Within r2SCAN meta-GGA, the C_i defect in trigonal YOF (remark: this charge state isn't settled) is found to have a Bader charge of the C atom (defect charge -1) of -0.64 e, a Bader charge of the C atom (defect charge -2) of -1.13 e and a Bader charge of the C atom (defect charge -4) of -2.06 e.
Within r2SCAN meta-GGA, interstitial Ni in zinc-blende CdS (F-43m) is found to have a Bader charge of the Ni atom (defect charge +2) of 0.82 e, a Bader charge of the Ni atom (defect charge +1) of 0.46 e and a Bader charge of the Ni atom (defect charge 0) of 0.13 e.
Vacancy-mediated migration of aluminum in Ni3Si (Pm-3m) (Ni-site substitutional–vacancy pair, vacancy also on the Ni site) was studied in r2SCAN meta-GGA (remark: not checked against measurements), where its solute-vacancy binding energy (positive if they attract) equals 0.10 eV.
An O atom (bonded to 2 Ga and 1 Zn at 1.84 to 1.95 Å) in amorphous Ga-Zn oxide (Ga:Zn = 5:1) (defect-free, quenched sample 4) was studied in HSE06 on r2SCAN geometries (remark: such values missed their lab check; a learned potential made the glass), where its quadrupole coupling C_Q of ¹⁷O equals 5.88 MHz.
Within HISS, the (Zn_Ga + V_Ga) complex in InGaZnO4 (P2/m) (ordered cation arrangement, net magnetization 2 μB (q = 0), 1 μB (q = -1)) (remark: one vibration describes it poorly; such values missed their lab check) is found to have a Huang Rhys factor (charge 0, from the geometry of charge -1) of 87, an effective phonon energy (charge 0, along the 0/-1 configuration coordinate) of 18 meV, a Huang Rhys factor (charge -1, from the geometry of charge 0) of 54 and an effective phonon energy (charge -1, along the 0/-1 configuration coordinate) of 32 meV.
A gain peak (mostly the antisymmetric deformation of CH3 bonded to N) in the infrared difference spectrum (after less before, reacting groups only, field normal to the surface, 20 cm-1 line width) of the step O-H* + Hf(NMe2)4 → O-Hf(NMe2)3* + HNMe2 on 4H-SiC(0001), with one OH on each top Si atom (1.0 nm² cell) was studied in r2SCAN+rVV10 (remark: an idealized termination; the product may have lower forms), where its harmonic wavenumber equals 1511 cm-1.
Within r2SCAN meta-GGA, a Ga atom (with a share of the trapped electrons; neighbours O at 1.89, 1.90 and 1.90 Å; nearest metal Ga at 2.44 Å; 3.6 Å from the defect) at interstitial H (charge -1; as a hydroxyl; nearest metals Ga at 2.4 Å, Ga at 2.5 Å, Ga at 2.6 Å, Ga at 2.6 Å and Ga at 2.9 Å) in Ga2O3 in the amorphous phase (remark: not checked against measurements; a learned potential made the glass; metals trap two of the electrons; includes a lasting rearrangement of the glass; without the cell's charged background, about 0.2 eV higher per unit of positive charge; with the core hole its sign may differ) is found to have an initial-state Ga 1s binding-energy shift (relative to its element's mean in the defect-free film) of 0.33 eV and an initial-state Ga 1s binding-energy shift (relative to the same atom without the defect) of -0.16 eV.
Within rev-vdW-DF2, HCOOH* decomposition to HCOO* + H* over Ir(211) in the presence of coadsorbed ethylcyclopentadienyl (EtCp) at 1.6 nm⁻² (periodic surface cell of 1.82 square nanometres) (remark: this method missed its lab check on clean surfaces' barriers; the clean surface's cell may differ in width) is found to have an energy of the transition state less that on the clean surface, both relative to the gas of -0.10 eV.
Within binary-encounter-Bethe (BEB) theory on G0W0 levels//ωB97X-D3(BJ), gaseous W(CO)4(NMe3) (name: tetracarbonyl(trimethylamine)tungsten) (remark: not checked against measurements) is found to have an electron-impact ionization rate coefficient (Maxwellian electrons, kT = 2 eV) of 1.9e-15 m³/s, an electron-impact ionization rate coefficient (Maxwellian electrons, kT = 3 eV) of 9.8e-15 m³/s, an electron-impact ionization rate coefficient (Maxwellian electrons, kT = 5 eV) of 4.8e-14 m³/s and an electron-impact ionization rate coefficient (Maxwellian electrons, kT = 10 eV) of 2.2e-13 m³/s.
The (Pt_Si + Te_Si) complex in c-Si (charge +1, spin 1/2, about Cs symmetry, nucleus: Si with 4 Si at 2.35 to 2.37 Å, 5.97 Å from the atom with the most spin, mean of 2 alike) was studied in PBEsol on HSE06 geometries (remark: the isotropic part lacks core polarization), where its isotropic ²⁹Si hyperfine coupling a equals -14.5 MHz and its axial ²⁹Si hyperfine coupling b (A∥ = a + 2b) equals -2.29 MHz.
the reaction MoCl* → Mo* + Cl* on Si-terminated Mo3Si(110) precovered with 5.9 O per nm² (1.35 nm² cell) was studied in r2SCAN+rVV10//rev-vdW-DF2 (remark: the same calculation in rev-vdW-DF2 missed its lab check on clean surfaces' barriers; the layer rearranges into a higher form than its reference, and a lower one may exist; the barrier may be too high, as the path starts above the reactants' lowest state), where its reverse activation barrier from the separately adsorbed products equals 0.28 eV.
Within r2SCAN+rVV10, a Cl atom (in BCl2; bonded to B; one of 2 alike) of reacted BCl3 (split into BCl2 (on O) and Cl (on In)) on bare bixbyite In2O3(111) (coverage 0.56 per nm²) (remark: other products may be lower) is found to have a bond length Cl-B of 1.76 Å and a height above the adsorbate-free surface's top heavy atom of 2.5 Å.
One Ar atom in As2Se3 glass (most favorable site in one cell, center to nearest glass atom 2.85 Å before insertion, shortest contact after insertion 3.40 Å for Ar–As, no thermal motion) was studied in r2SCAN+rVV10 (remark: a learned potential made the glass), where its Bader charge of Ar equals -0.04 e, its largest displacement of an atom of the glass equals 0.74 Å and its strain energy of the glass equals 0.09 eV.
the gas-phase ion-pair formation e⁻ + Ti(OMe)4(NHMe2) → Ti(OMe)4⁻ + HNMe2⁺ + e⁻ was studied in r2SCAN-D4//ωB97X-D3(BJ) (remark: not checked against measurements), where its thermochemical threshold energy at 0 K equals 8.50 eV.
Within HSE06 ΔSCF on r2SCAN geometries, the amorphous phase of In-Ga-Zn-O with 10:1:1 cation stoichiometry (non-defective cell, melt-quench realization 7) (remark: such values missed their lab check; a learned potential made the glass) is found to have a change in the mean binding-energy difference O 1s less In 3d (relative to crystalline In2O3) of -0.03 eV, a change in the mean binding-energy difference O 1s less Ga 2p (relative to crystalline β-Ga2O3) of -0.39 eV and a change in the mean binding-energy difference O 1s less Zn 2p (relative to crystalline ZnO) of -0.65 eV.
The reaction O-H* + SnCl4 → O-SnCl3* + HCl (first ligand exchange) on OH-terminated α-cristobalite SiO2(101) with 4.9 OH nm⁻² as single silanols (computational cell spanning 1.63 nm^2) was studied in HSE06-D3(BJ)//r2SCAN+rVV10 with a CCSD(T) cluster correction (remark: r2SCAN+rVV10 missed its lab check on barriers), where its activation barrier (from the adsorbed state) equals 0.92 eV, its transition-state energy (relative to the separated reactants) equals 0.27 eV, its reverse barrier (from the adsorbed products) equals 0.46 eV and its overall barrier (largest rise from any state to a later one, desorption included) equals 0.92 eV.
Within transition-state theory on PBEsol, the Co monomer on Al(111) with a quarter of the first-layer atoms replaced by Mn (remark: not checked against measurements; the adatom is metastable, as it's lower once it enters or rearranges the surface; a lower route may have been missed; the adatom is partly embedded, or the surface buckles under it; functionals disagree on its spin; the added element's arrangement is assumed; the prefactor is assumed, and may be tenfold off) is found to have a rate per path of hopping in the easiest direction (25 °C) of 1e-18 s⁻¹, a rate per path of hopping in the easiest direction (100 °C) of 2e-12 s⁻¹, a rate per path of hopping in the easiest direction (250 °C) of 3.1e-05 s⁻¹ and a rate per path of hopping in the easiest direction (400 °C) of 0.33 s⁻¹.
The Ta_C defect in Si2CN4 (Aea2) was studied in DD-RSH-CAM (remark: a further charge may be stable; this method missed its lab check), where its highest stable charge equals 2 e.
EtOH adsorbed on bare amorphous Al2O3 (associative (non-dissociative) adsorption at 0.90 nm⁻²) was studied in RPBE-D3//r2SCAN+rVV10 (remark: not checked against measurements; one small patch, and a learned potential made the glass; at best metastable, as a reacted form is lower in r2SCAN+rVV10), where its adsorption energy (negative if bound) equals -1.35 eV.
Within ωB97X-D3(BJ), the reactant complex of the gas-phase protolysis Sn(N(CH3)2)4 + N2H4 → Sn(N(CH3)2)3(NH2NH) + HN(CH3)2 (singlet) is found to have a Sn-N distance (bond that the reaction breaks) of 2.04 Å, a Sn-N Mayer bond order (bond that the reaction breaks) of 0.79, a H-N distance (bond that the reaction breaks) of 1.02 Å, a H-N Mayer bond order (bond that the reaction breaks) of 0.98, a Sn-N distance (bond that the reaction forms) of 2.62 Å and a Sn-N Mayer bond order (bond that the reaction forms) of 0.32.
Within PBEsol on r2SCAN+rVV10 geometries, a free-standing (101) film of 8 cation layers cut from polar orthorhombic (Pca21) ZrO2 (polar axis c, with 1 H2O taken up on each face and 1 × (H⁺ taken off on the positive face and H⁺ added on the negative face) per 37 Å² cell) (remark: not checked against measurements; the bare film is only metastable) is found to have an energy change from the bare film (per cell, taking up H2O, negative if favorable) of -4.526 eV.
Within HSE06 hybrid DFT, the Rh_Al defect in InAl3P4 (P-43m) (chemically ordered alloy, elemental reservoirs (Δμi = 0 for all species)) (remark: a hybrid suits this metal reservoir poorly; not checked against measurements) is found to have a formation energy with Fermi level at valence band top (charge -2) of 5.57 eV.
Within LAK ΔSCF on r2SCAN geometries, the nearest metal to an H on metal at an O vacancy holding two H (charge 0) in amorphous In-Ga-Zn oxide (In:Ga:Zn = 2:1:1) (remark: not checked against measurements; a learned potential made the glass) is found to have a core-level Zn 2p binding-energy shift (relative to its element's mean in the defect-free film, mean over 4 sites where that is Zn) of 0.36 eV, a core-level Zn 2p binding-energy shift (relative to its element's mean in the defect-free film, lowest of 4 sites where that is Zn) of 0.20 eV, a core-level Zn 2p binding-energy shift (relative to its element's mean in the defect-free film, highest of 4 sites where that is Zn) of 0.59 eV and a scatter (1σ) of the core-level Zn 2p binding-energy shift (over 4 sites where that is Zn) of 0.17 eV.
Within r2SCAN-D4//ωB97X-D3(BJ), the gas-phase protolysis SiH2ClN(CH3)2 + HCl → SiHCl2N(CH3)2 + H2 is found to have a reaction enthalpy at 298 K of -93.3 kJ/mol.